Simulation summary

According to r2SCAN with semicore states, a Zn atom (bonded to 4 O at 1.95 to 2.14 Å) in In-Zn-O in the amorphous phase (In:Zn at. ratio 2:1) (defect-free, quenched sample 7) (remark: such values missed their lab check; a learned potential made the glass) has a quadrupole coupling C_Q of ⁶⁷Zn of 35.2 MHz.

At the RPBE on rescaled r2SCAN geometries level, cleavage through a sheet of Ta on Rh sites in the (111) plane of Rh in Fm-3m (4.0 Ta per nm² or 1 per 4 primitive cells of the plane, neutral cell, cut between atomic planes 2.19 Å apart) (remark: not checked against measurements; may be of another magnetic state) shows a change in the rigid work of separation per Ta atom (from the pure crystal's) of 0.63 eV, a peak traction (in rigid separation, estimated at r2SCAN's peak opening) of 31.3 GPa and a relative change in the peak traction (from the pure crystal's, estimated at r2SCAN's peak opening) of 5.1 %.

According to HSE, substitutional yttrium on the hafnium site (Y$_{\mathrm{Hf}}$) in ordered Hf$_{0.5}$Zr$_{0.5}$O$_2$ in Pc (polar orthorhombic phase, Hf and Zr in alternate (001) planes, charge +1, spin 1, about C1 symmetry, nucleus: O with 2 Zr at 2.06 to 2.36 Å, 1 Hf at 2.17 Å and 1 O at 2.29 Å, 2.8 Å from the atom with the most spin) (remark: a lower, rearranged state exists; the defect's images may have set the spin's place) has an isotropic ¹⁷O hyperfine coupling a of -24.2 MHz, an axial ¹⁷O hyperfine coupling b (A∥ = a + 2b) of -32.5 MHz, a quadrupole coupling eQVzz/h of ¹⁷O of -6.83 MHz, a field-gradient asymmetry η of 0.32, a net spin on the atom (in its Voronoi cell) of 0.403 electrons and a net s spin on the atom (in its PAW sphere) of 0.009 electrons.

According to PW6B95-D3(BJ)//ωB97X-D3(BJ) (ωB97X-V for some structures), the gas-phase oxidative addition Ru(cymene) + PH3 → RuH(cymene)(PH2) (cymene: p-cymene) (remark: the same calculation in ωB97M-V missed its lab check on transition metals' reaction enthalpies) has a reaction enthalpy at 298 K of -219.8 kJ/mol.

At the optB88-vdW//rev-vdW-DF2 level, the reaction AlH(Cp)* → AlH* + (Cp)* on Al/Ru-terminated RuAl(110) (remark: this method puts whole depositions too far uphill; an adsorbate's ring lies on the surface, and has nearly left its metal) shows a reaction energy (each species adsorbed separately) of 0.01 eV.

At the HSE06 ΔSCF on r2SCAN geometries level, C on O's site next to interstitial H in monoclinic ZrO2 in P21/c (charge +3, on the O site with 3 Zr at 2.05 to 2.16 Å, atom: C with 1 H at 1.09 Å, 2 O at 1.44 to 1.46 Å and 3 Zr at 2.24 to 2.77 Å, part of the defect) (remark: such values missed their lab check) shows a core-level C 1s binding-energy shift (relative to interstitial C at charge +4) of -5.60 eV.

At the r2SCAN+rVV10 level, the etch step (*O)2SiF2 + HCl(g) → (*O)SiClF2 + *OH (HCl breaking the Si-O back bond; once the site has reacted with 1 HF) on low-cristobalite SiO$_2$(101) with 4.9 NH$_2$ per square nanometre (1.63 nm² cell) (remark: the surface is metastable, as it has a lower form) shows a highest occupied level of the slab (before the step, relative to vacuum) of -6.10 eV, a lowest unoccupied level of the slab (before the step, relative to vacuum) of -0.73 eV and a change in the cell's outward dipole (with the products adsorbed, from the surface before the step) of -0.02 e Å.

At the LAK on r2SCAN geometries level, an O atom (bonded to 1 In and 3 Zn; 3.49 Å from the defect) at an O vacancy (charge 0; the missing O was bonded to 1 In and 3 Zn; nearest metals Zn at 1.8 Å, Zn at 1.9 Å, In at 2.2 Å, Zn at 2.8 Å and Zn at 3.4 Å) in amorphous In-Zn oxide (In:Zn = 1:3) (remark: such values missed their lab check; a learned potential made the glass) shows a quadrupole coupling C_Q of ¹⁷O of -2.54 MHz.